## an O dangling bond (backed by two Hf) near the interface of amorphous HfO2 on monolayer WSe2, 1.0 Å into the amorphous HfO2 from interface 2
HSE06+D3(BJ) results
remark: one site in one model; shallow levels aren't counted; a metastable neutral radical may be missing
stable net charge for a Fermi energy anywhere between the band edges of the WSe2 monolayer: -1 e